Computed values

monoclinic HfO$_2$ (P2$_1$/c), Ni-on-Hf substitution (NiHf), N↑ − N↓ equivalent to 1 μB at q = -1 and 2 μB at q = -2 | DFT (r2SCAN) (remark: the spin is unsure; the host also self-traps holes; such barriers missed their lab check, and real ones can be far lower) | activation barrier for capture of a hole at charge -2, Marcus model 0.01 eV
diamond cubic Si (Fd-3m), interstitial Fe next to interstitial H, net spin 2 μB at charge +1 and 3 μB at charge 0, in a metastable form at charge +1 | DFT (r2SCAN) (remark: the spin is unsure; such barriers missed their lab check, and real ones can be far lower) | ΔE$_b$ for e⁻ capture (Marcus), initial charge state +1 1.57 eV | hole capture barrier E$_b$ (classical, CCD, initial charge state q = 0) 0.00 eV | activation barrier for capture of a hole at charge 0, Marcus model 0.00 eV
quartz (SiO$_2$) (P3$_2$21), silicon–oxygen divacancy (VSi–VO), spin state with total moment 0 μB for defect charge +2 and 1 μB for defect charge +1, metastable form of the defect at charge +2 | DD-r²SCAN (remark: a lower electronic state was found; it has rearranged away from the named sites; one charge is never the lowest (negative U); an unsure charge correction; other motions may carry the capture; the carrier changes its orbital on the way; one vibration describes it poorly; such barriers missed their lab check, and real ones can be far lower) | ΔE$_b$ for e⁻ capture (Marcus), initial charge state +2 0.80 eV